Computed values

BEEF-vdW run on Hf3IrPdIn3 in P-6, no. 174, under biaxial strain of -2% in the (11-20) plane finished: density of states N(E) averaged over approximately EF ± 0.2 eV = 0.446 states/eV per atom
PBEsol run on WCrPd4 in P4/mmm, no. 123, cell parameters taken from WMoPd4 finished: density of states N(E) averaged over approximately EF ± 0.2 eV = 0.981 states/eV per atom
HSE06 run on BaZnPb2 in I4/mmm, no. 139 finished: density of states N(E) averaged over approximately EF ± 0.2 eV = 0.439 states/eV per atom
r2SCAN run on HfMo5 in Cmmm finished: density of states N(E) averaged over approximately EF ± 0.2 eV = 0.451 states/eV per atom, GH = 104.7 GPa, VRH-averaged elastic modulus E = 273.3 GPa, Poisson's ratio from the Hill-averaged bulk and shear moduli = 0.306, speed of sound (longitudinal, polycrystalline) = 5.791 km s⁻¹, polycrystalline shear wave velocity = 3.063 km s⁻¹